Within optPBE-vdW, NiAuSn6 (space group C2/m) is found to have a density of states within about 0.4 eV of the Fermi level of 0.509 states/eV per atom. A sheet of V2CdBr6 was studied in r2SCAN, where its largest spin moment on one atom equals 2.714 μB. Within r2SCAN, OsGa2 (space group Fddd) is found to have a lattice constant a of 4.718 Å, a lattice constant b of 8.257 Å and a lattice constant c of 8.705 Å. Sr3SiCl2(100) (space group Immm) (12.2 Å film) was studied in HISS, where its ionization energy equals 2.6 eV.